Simulation summary

PET-MAD-S 1.6 (machine-learned potential) run on La3Hf2ScGa6 (Cmmm) finished: frequency of the highest optical mode at Γ in the computed cell = 207.4 cm⁻¹
DFT-PBEsol run on ScBi2SbS6 (P1, triclinic) finished: frequency of the highest optical mode at Γ in the computed cell = 330.7 cm⁻¹, ΔH_mix relative to ScBi3S6 (R-3) and ScSb3S6 (R-3) = 2.134 meV/atom
DFT-r2SCAN run on PZT 50/50 (Pm, monoclinic) finished: frequency of the highest optical mode at Γ in the computed cell = 782.0 cm⁻¹
DFT-PBEsol run on Li2Ca2Br3Cl3 (P1, triclinic) finished: frequency of the highest optical mode at Γ in the computed cell = 290.8 cm⁻¹, ΔH_mix relative to LiCaCl3 (R3c) and LiCaBr3 (R3c) = 6.253 meV/atom
DFT-r2SCAN run on Zn2AlIn3O8 (zinc aluminum indium oxide) (R-3m, rhombohedral) finished: frequency of the highest optical mode at Γ in the computed cell = 635.6 cm⁻¹, ΔH_mix relative to ZnAl2O4 (Fd-3m) and ZnIn2O4 (Fd-3m) = 53.41 meV/atom
DFT-r2SCAN run on K3Rh3TeSe5 (Cm, monoclinic) finished: frequency of the highest optical mode at Γ in the computed cell = 226.9 cm⁻¹, ΔH_mix relative to KRhSe2 (R-3m) and KRhTe2 (R-3m) = 12.01 meV/atom
DFT-HSE06 run on Cu2SiS2Te (Imm2, orthorhombic) finished: frequency of the highest optical mode at Γ in the computed cell = 546.3 cm⁻¹
DFT-r2SCAN run on KRbPdO2 (potassium rubidium palladium oxide) (C2/m, monoclinic) finished: frequency of the highest optical mode at Γ in the computed cell = 523.7 cm⁻¹, ΔH_mix relative to Rb2PdO2 (Immm) and K2PdO2 (Immm) = 6.050 meV/atom
PBE0-1/3 run on Mg2NiO3 (magnesium nickel oxide) (Immm, orthorhombic), -1% uniaxial strain parallel to [100] finished: frequency of the highest optical mode at Γ in the computed cell = 598.7 cm⁻¹, maximum local spin moment = 1.756 Bohr magnetons, strain energy Es = 0.949 meV/atom, axial stress under uniaxial loading (tensile positive) = -3.360 GPa
DFT-r2SCAN run on Na4H2O2BrCl (Pm, monoclinic) finished: frequency of the highest optical mode at Γ in the computed cell = 3772 cm⁻¹, ΔH_mix relative to Na2HOCl (P21/m) and Na2HOBr (P21/m) = 3.329 meV/atom
DFT-PBEsol run on MgZnCl2 (magnesium zinc chloride) (C2/m, monoclinic) (remark: doubtful: it relaxed to a cell whose proportions differ from the given one's by over 8%) finished: frequency of the highest optical mode at Γ in the computed cell = 375.4 cm⁻¹
SevenNet-l3i5 (machine-learned potential) run on CrAu4 intermetallic (C2/m, monoclinic), (001) in-plane biaxial strain of +4.5% finished: frequency of the highest optical mode at Γ in the computed cell = 153.0 cm⁻¹
HSE06+D3(BJ) run on Sb4O4SeS (Pm, monoclinic) finished: frequency of the highest optical mode at Γ in the computed cell = 629.8 cm⁻¹
DFT-r2SCAN run on KRbZnSe2 (potassium rubidium zinc selenide) (Ima2, orthorhombic) finished: frequency of the highest optical mode at Γ in the computed cell = 220.0 cm⁻¹, ΔH_mix relative to K2ZnSe2 (Ibam) and Rb2ZnSe2 (Ibam) = 4.232 meV/atom
PET-OMat-S+D3(BJ) (machine-learned potential) run on Ga4AsP3 (Amm2, orthorhombic) finished: frequency of the highest optical mode at Γ in the computed cell = 385.5 cm⁻¹, ΔH_mix relative to GaAs (P42/mnm) and GaP (P42/mnm) = 6.085 meV/atom
r2SCAN+rVV10 run on GeSO (Cm) finished: frequency of the highest optical mode at Γ in the computed cell = 576.3 cm⁻¹, ΔH_mix relative to GeS2 (P63mc) and GeO2 (P63mc) = 125.5 meV/atom